{"compound": "W4Na2O13", "space_group": "P-1", "method": "r²SCAN+rVV10", "net magnetization [μB per atom]": 0.0}
{"compound": "Cd3RbAs3", "space_group": "Pm-3n", "method": "r²SCAN+rVV10", "net magnetization [μB per atom]": 0.0}
{"compound": "FeCr2Cl6", "space_group": "Pnnm", "method": "r²SCAN+U+rVV10", "net magnetization [μB per atom]": 0.4}
{"compound": "Sr2H3Cl", "space_group": "P-3m1", "method": "r²SCAN+rVV10", "net magnetization [μB per atom]": 0.0}